Calculated properties

ordered W0.5Mo0.5 in Cmmm, (100) face, 6.3 Å film / PET-MAD-S 1.6 (machine-learned potential) / E_surf: 3.80 J m-2
HfTaC2 in R-3m, substitutional Cl impurity at the C site (Cl_C), 1 in 14 / PET-MAD-S 1.6 (machine-learned potential) / substitutional energy: 1.41 eV
TaGe2, (0001)-oriented slab, about 11 Å thick, with As for the outermost Ge / GGA-PBE / mean density of states in a window of roughly ±0.2 eV centred on EF: 0.328 states/eV per atom
r-BN in R3m, isolated sheet, 4 layers / r²SCAN (remark: doubtful) / ionisation energy: 6.11 eV
LaNi2Ge2 in I4/mmm, (100) face, 6.2 Å film / GGA-PBEsol / E_vac − EF: 3.86 eV
GaAlP2 in P-4m2, neutral H interstitial, 32-atom cell, from the pure elements / MACE-MPA-0 (machine-learned potential) / defect formation energy: 1.22 eV
WMo2Si6 in C222, neutral Mo antisite on the W site (Mo_W), 36-atom cell, from the pure elements / LDA / defect formation energy: -0.55 eV
Ta2VC3 in Immm / PET-MAD-S 1.6 (machine-learned potential) / lowest Γ-point phonon frequency excluding acoustic modes (imaginary reported as negative): 95.26 cm⁻¹
NiCu2 in Fm-3m, (111) surface, 19.0 Å film / LDA (remark: doubtful: it includes the strain energy of another functional's geometry) / E_surf: 1.32 J m-2
TiVGe4 in F222, (110) face, 6.4 Å film / GGA-PBEsol / E_vac − EF: 4.42 eV
NaCuCl2 in P3m1, (11-20) face, 4.1 Å film / PET-OMAD-S+D3(BJ) (machine-learned potential) / E_surf: 0.25 J m-2
W2AlSi3 in P4mm / LAK / mean density of states in a window of roughly ±0.4 eV centred on EF: 0.301 states/eV per atom
Li2Au5 in C2/m / PW91 / mean density of states in a window of roughly ±0.2 eV centred on EF: 0.279 states/eV per atom
In3GaScAlN6 in Cm / PET-OMAD-S (machine-learned potential) / GH: 58.91 GPa / VRH Young's modulus: 156.1 GPa / maximum zone-centre phonon frequency ω_max of the modelled cell: 666.8 cm⁻¹ / formation energy referenced to the Cm phases of In3GaAl2N6 and In3GaSc2N6: -1.388 meV/atom
ordered GaSb0.25As0.75 in P-43m / GGA-PBEsol / density: 5.382 g cm⁻³ / mean distance to the closest neighbouring atom: 2.489 Å / length of lattice vector a: 5.779 Å / mean interatomic distance between antimony and its 4 nearest neighbouring atoms: 2.586 Å / mean interatomic distance between arsenic and its 4 nearest neighbouring atoms: 2.475 Å
ordered Hf0.25Zr0.25Ti0.5Si in P-1, substitutional In impurity at the Si site (In_Si) (next to 1 Hf, 2 Si, 4 Ti and 2 Zr), 1 in 16 / r²SCAN / substitutional energy: 1.84 eV